Computed values

MgGeSbAs (space group Ama2, #40) (C2-type order, 58% pairs of dissimilar atoms) was studied in MS2 (remark: doubtful: it includes the strain energy of another functional's geometry), where its energy relative to the ordered I212121 structure equals 62.33 meV atom⁻¹. Within PBEsol, AgInTeSe (space group Cc, #9) (P1-type order, 67% pairs of dissimilar atoms) is found to have an energy relative to the ordered I212121 structure of -5.667 meV atom⁻¹. Within AM05, CuAlSSe (space group P1) (P1 order with 58% unlike pairs) (remark: doubtful: it includes the strain energy of another functional's geometry) is found to have an energy relative to the ordered I212121 structure of -0.320 meV atom⁻¹.